Simulation summary

Calculations on manganese gallium germanide (Mn2Ga2Ge) (space group C2/m, no. 12) with r2SCAN with spin–orbit coupling yield a magnetic anisotropy constant of 0.35 MJ/m³ and a magnetic anisotropy energy of 0.086 meV per magnetic atom.